First-principles data

| Crystal | Space group | System | Functional | Remark | Result |
|---|---|---|---|---|---|
| rutile TiO2 | P42/mnm | interstitial H next to interstitial H, charge 0, spin 1, about C1 symmetry, nucleus: H with 1 O at 0.98 Å, part of the defect, 3.69 Å from the atom with the most spin | DD-PBE0 on HSE06 geometries | - | isotropic ¹H HFCC a_iso -0.01 MHz; ¹H anisotropic hyperfine constant b (A∥ = a + 2b) 0.52 MHz; Voronoi spin population of the atom 0.000 electrons |
| an isolated pair of neutral Ni and Bi atoms | - | lowest electronic state found, head-on collision, by centre-of-mass energy | scalar-relativistic LDA | not checked against measurements; lacks spin-orbit coupling, which matters here | minimum approach distance at an energy of 1 eV 1.789 Å; minimum approach distance at an energy of 3 eV 1.722 Å; minimum approach distance at an energy of 10 eV 1.581 Å; minimum approach distance at an energy of 30 eV 1.387 Å; minimum approach distance at an energy of 100 eV 1.138 Å; minimum approach distance at an energy of 300 eV 0.905 Å |
| reaction MoH2Cp2* + H* → MoHCp2* + H2* on Si-terminated Mo3Si(110) | - | - | rev-vdW-DF2 | - | transition-state Mo–H bond length for the bond being broken 2.02 Å; H–H separation in the transition state for the incipient bond 1.26 Å; imaginary frequency of the transition state (magnitude, rigid slab) 607 1/cm; net Bader charge of the adsorbate at the transition state -0.38 e; zero-point energy correction to the forward activation energy -0.07 eV |
| aqueous cleavage of the Si-O bond of SiF3-OAs(OH)2 (a cluster model of arsenic-doped oxide) by water (helped by H3PO4) | - | associative pathway, 3 additional explicit waters, etchant concentration 1 mol/L | PBE0-D3(BJ)/SMD//B3LYP-D4 | this method missed its lab check | Gibbs free energy of activation ΔG‡ at 25 °C for the greatest climb from the reactants or any previously reached minimum 29.0 kJ/mol; log10 of the Eyring rate constant per bond (s⁻¹) at 25 °C and 1 M etchant 7.7 |
| a free-standing (-101) film of 8 cation layers cut from monoclinic (P21/c) Hf0.5Zr0.5O2 | - | Hf and Zr in alternate planes, with 1 × (O added as a peroxide) on each face per 35 Å² cell | one-shot HSE06 on r2SCAN+rVV10 orbitals and geometries | not checked against measurements; the k-mesh can miss a band edge | electron affinity (EA) from the bulk conduction band minimum, higher-vacuum-level face 3.56 eV; electron affinity χ of the lower-E_vac face, referenced to the bulk conduction band minimum 2.40 eV |
| Ge(001)-(2×1):H surface, apart from the reacting sites | - | reaction GeH2(g) → GeH2* (addition to dangling bonds; the Ge atom bridges the two sites) at the two atoms of one dimer (bare Ge and bare Ge), cell cross-section 2.56 nm² parallel to the surface | r2SCAN+rVV10 | not checked against measurements | reaction energy relative to the separated reactants -2.72 eV |
| wurtzite GaN doped with 16.7% Gd on the cation sites | - | (0001)-oriented film at -1% biaxial strain, single Ga40Gd8N48 special quasirandom structure | DFT-PBEsol | not checked against measurements | static dielectric tensor component ε11 = ε22 at constant strain (3 ∥ c) 11.22; static dielectric tensor component ε33 at fixed strain 13.01 |
| gas-phase dissociative electron attachment e⁻ + NiH(dmap) → NiH + dmap⁻ | - | dmap: 1-dimethylamino-2-propoxo | PBE0-D3(BJ)//ωB97X-D3(BJ) | not checked against measurements | thermodynamic threshold energy at 0 K 1.92 eV |
| IrCp adsorbed on Ir(111) | - | - | rev-vdW-DF2 | - | shortest adsorbate-surface Ir-Ir bond length 2.53 Å; length of the longest Ir-C bond within the adsorbed species 2.24 Å; largest C-C bond length inside the adsorbate 1.44 Å |
| clean InP(111)A-(2×2) surface | - | reaction Zn(C2H5)2(g) → ZnC2H5* + C2H5* (dissociative adsorption; ZnC2H5 goes to the P atom and C2H5 to the In atom) at two bonded surface atoms (bare In and bare P), cell cross-section 1.80 nm² parallel to the surface | transition-state theory on ωB97M-V//r2SCAN+rVV10 | r2SCAN+rVV10 missed its lab check on barriers | log10 of the rate constant in s⁻¹ from the adsorbed state at 400 °C 11.0; log10 of the rate constant in s⁻¹ from the adsorbed state at 550 °C 11.2; log10 of the rate constant in s⁻¹ from the adsorbed state at 700 °C 11.3 |
| amorphous In-Ga-Zn oxide (In:Ga:Zn = 1:1:2) | - | O atom (bonded to 1 In and 2 Ga; 2.69 Å from the defect) at an O vacancy (charge +2; the missing O was bonded to 2 Ga and 1 Zn; nearest metals Ga at 1.7 Å, Zn at 1.9 Å, Ga at 1.9 Å, Zn at 3.3 Å and In at 3.3 Å) | LAK on r2SCAN geometries | such values missed their lab check; a learned potential made the glass; the structure isn't a minimum in HSE06; includes a lasting rearrangement of the glass | electric quadrupole coupling constant C_Q of the O-17 nucleus 5.82 MHz |
| substitutional Ni on the Sc site at the Σ5 (210)[001] symmetric tilt grain boundary in L1₂-ordered Al3Sc | - | A = 1.12 nm² per solute | DFT-PBEsol | not checked against measurements | ΔW_sep per solute atom (Rice-Wang), solute at the most stable site of either fracture surface, negative for embrittlement 0.00 eV |
| breakdown of CHNH already adsorbed on Co/Si-terminated CoSi(100) into CH* and NH* | - | - | r2SCAN+rVV10//rev-vdW-DF2 | the same calculation in rev-vdW-DF2 missed its lab check; the energy of spin polarization is rev-vdW-DF2's; the slab's lower magnetic state isn't used | activation energy from the adsorbed reactant 1.27 eV |
| Ti | No. 194 | interstitial N atom, most favorable site, N 6-fold coordinated to Ti, μ_N referenced to NH3 consumed and H2 formed | r2SCAN+rVV10 on rescaled r2SCAN geometries | the same calculation in r2SCAN missed its lab check on heats of solution | solution energy without ZPE correction -3.38 eV; dissolution energy with r2SCAN zero-point correction -3.79 eV |
| aluminum- and gallium-doped Pca2_1 ZrO2 with the two dopants on 3.12% and 3.12% of the cation sites respectively and 1.56% of the O sites vacant for charge compensation | - | zero stress, single Zr30AlGaO63 SQS cell, homogeneous polarization switching with polar and spacer layers interchanged | DFT-PBEsol | the same calculation in r2SCAN+rVV10 missed its lab check; real films switch at far lower fields | intrinsic Ec from the steepest slope of the path (forward) 5.5 MV/cm; ideal coercive field from the steepest point of the switching energy profile, backward 3.5 MV/cm |
| gas-phase dissociative ionization e⁻ + AsH(NMe2) → AsH⁺ + NMe2 + 2 e⁻ | - | - | CCSD(T)//ωB97X-D3(BJ) | not checked against measurements | thermodynamic threshold energy at 0 K 11.88 eV |
| Re | No. 194 | substitutional Hf solute on the Re site at the (0001) deformation fault (I2) | PBEsol on r2SCAN geometries | not checked against measurements | ΔE_seg (site adjacent to the fault plane, nearest position, negative = segregation favored) -0.636 eV |
| surface-bound CH2CHC on (001)-oriented, Mo/N-terminated beta-phase Mo2N | - | - | rev-vdW-DF2 | the program warned about an electronic state | nearest-neighbour C_ads–Mo_surf distance 2.12 Å; largest C-C bond length inside the adsorbate 1.44 Å; length of the longest C-H bond within the adsorbed species 1.12 Å |
| wurtzite Al0.75Sc0.25N doped with 8.33% B on the cation sites | - | (0001)-oriented film at +1% biaxial strain, single Al32Sc12B4N48 special quasirandom structure | r2SCAN+rVV10 | - | average volume per cation 22.27 Å^3; unit-cell c/a ratio 1.515; mean u parameter 0.3899; σ∥ (mean in-plane stress, tensile positive) 3.1 GPa |
| amorphous InGaZnO4 of low density (5.53 g/cm³) | - | O atom (bonded to 1 Ga and 3 Zn; 3.65 Å from the defect) at an O vacancy (charge 0; the missing O was bonded to 2 Ga and 2 Zn; nearest metals Ga at 1.2 Å, Zn at 1.8 Å, Zn at 1.9 Å, Ga at 2.6 Å and Ga at 2.9 Å) | DFT-r2SCAN | not checked against measurements; a learned potential made the glass; with the core hole its sign may differ | ΔEB(O 1s, initial state) with respect to the pristine-film O average 0.59 eV; ΔEB(O 1s, initial state) with respect to the same site in the defect-free cell 0.12 eV |
| otherwise uncovered Si0.75Ge0.25(001)-2×1, commensurate with the silicon lattice at −1.0% strain | - | reaction H* + H* → H2(g) (recombinative desorption) at neighbouring atoms of two dimers in one row (Ge-H and Ge-H), cell cross-section 2.36 nm² parallel to the surface | RPBE//r2SCAN+rVV10 | r2SCAN+rVV10 missed its lab check on barriers; one random arrangement of the alloy | activation energy 1.24 eV; reverse barrier from the adsorbed products 0.71 eV |
| CF4 adsorbed on AlN(0001), with NH2 on three in four of the top Al atoms and NH3 on the rest | - | coverage 1.00 per nm², intact | ωB97M-V//r2SCAN+rVV10 | not checked against measurements; the slab has an unscreened polarization field | adsorption energy, defined as E(adsorbate/surface) − E(surface) − E(free adsorbate) -0.21 eV |
| MeOH adsorbed on β-Si3N4(0001) with 6.0 NH2 and 6.0 NH per nm² | - | not dissociated, surface concentration 0.67E14 cm-2 | RPA+rSE@PBEsol//r2SCAN+rVV10 | not checked against measurements | adsorption energy, defined as E(adsorbate/surface) − E(surface) − E(free adsorbate) -0.49 eV |
| aluminum–selenium neutral-atom pair in isolation | - | lowest electronic state found, unrestricted calculation | scalar-relativistic Hartree-Fock | unlike r2SCAN's | 2M_S at R = 0.35 Å 1 |